V3Si2O8 in Pc / r2SCAN+U / rms displacement along one axis at 0 K (V) 0.038 Å / rms displacement along one axis at 0 K (Si) 0.039 Å / rms displacement along one axis at 0 K (O) 0.051 Å
marcasite-type ruthenium diantimonide / r2SCAN / rms displacement along one axis at 0 K (Ru) 0.032 Å / rms displacement along one axis at 0 K (Sb) 0.032 Å
Sr2SbH in P4/nmm / r2SCAN+rVV10 / rms displacement along one axis at 0 K (Sr) 0.045 Å / rms displacement along one axis at 0 K (Sb) 0.040 Å / rms displacement along one axis at 0 K (H) 0.143 Å
Mg3(BO3)F3 in P63/m / r2SCAN / rms displacement along one axis at 0 K (Mg) 0.049 Å / rms displacement along one axis at 0 K (B) 0.050 Å / rms displacement along one axis at 0 K (O) 0.053 Å / rms displacement along one axis at 0 K (F) 0.057 Å
cubic yttrium oxyfluoride in F-43m / r2SCAN / rms displacement along one axis at 0 K (Y) 0.034 Å / rms displacement along one axis at 0 K (O) 0.055 Å / rms displacement along one axis at 0 K (F) 0.055 Å
Mn3CrS6 in R-3 / r2SCAN / rms displacement along one axis at 0 K (Mn) 0.046 Å / rms displacement along one axis at 0 K (Cr) 0.046 Å / rms displacement along one axis at 0 K (S) 0.054 Å
CaAsP in C2 / r2SCAN / rms displacement along one axis at 0 K (Ca) 0.054 Å / rms displacement along one axis at 0 K (As) 0.043 Å / rms displacement along one axis at 0 K (P) 0.052 Å
AgGa3As2Se2 in P-4m2 / r2SCAN / rms displacement along one axis at 0 K (Ag) 0.056 Å / rms displacement along one axis at 0 K (Ga) 0.044 Å / rms displacement along one axis at 0 K (As) 0.040 Å / rms displacement along one axis at 0 K (Se) 0.045 Å
SrMn6O11 in Cmc21 / r2SCAN+U / rms displacement along one axis at 0 K (Sr) 0.043 Å / rms displacement along one axis at 0 K (Mn) 0.037 Å / rms displacement along one axis at 0 K (O) 0.054 Å
barium aluminum niobate in Fm-3m / r2SCAN / rms displacement along one axis at 0 K (Ba) 0.032 Å / rms displacement along one axis at 0 K (Al) 0.046 Å / rms displacement along one axis at 0 K (Nb) 0.030 Å / rms displacement along one axis at 0 K (O) 0.054 Å
TbCo2B2 in I4/mmm / r2SCAN / rms displacement along one axis at 0 K (Tb) 0.032 Å / rms displacement along one axis at 0 K (Co) 0.035 Å / rms displacement along one axis at 0 K (B) 0.058 Å
NaNd3GeS7 in P63 / r2SCAN / rms displacement along one axis at 0 K (Na) 0.060 Å / rms displacement along one axis at 0 K (Nd) 0.036 Å / rms displacement along one axis at 0 K (Ge) 0.040 Å / rms displacement along one axis at 0 K (S) 0.051 Å
Sm3CuSiS7 in P63 / r2SCAN / rms displacement along one axis at 0 K (Sm) 0.035 Å / rms displacement along one axis at 0 K (Cu) 0.048 Å / rms displacement along one axis at 0 K (Si) 0.047 Å / rms displacement along one axis at 0 K (S) 0.050 Å
CaBiRuO6 in P-31c / r2SCAN / rms displacement along one axis at 0 K (Ca) 0.049 Å / rms displacement along one axis at 0 K (Bi) 0.030 Å / rms displacement along one axis at 0 K (Ru) 0.033 Å / rms displacement along one axis at 0 K (O) 0.057 Å
LiZrNiGa in F-43m / r2SCAN / rms displacement along one axis at 0 K (Li) 0.079 Å / rms displacement along one axis at 0 K (Zr) 0.035 Å / rms displacement along one axis at 0 K (Ni) 0.041 Å / rms displacement along one axis at 0 K (Ga) 0.040 Å
stannite copper manganese tin selenide / r2SCAN / rms displacement along one axis at 0 K (Cu) 0.055 Å / rms displacement along one axis at 0 K (Mn) 0.052 Å / rms displacement along one axis at 0 K (Sn) 0.039 Å / rms displacement along one axis at 0 K (Se) 0.044 Å